First-principles data

1. tetragonal cesium lead chloride: r2SCAN+rVV10 E$_{f}$ -1.82 eV/atom
2. Ti$_{2}$MgO$_{2}$ (R$\bar{3}$m): DFT-r2SCAN E$_{f}$ -2.33 eV/atom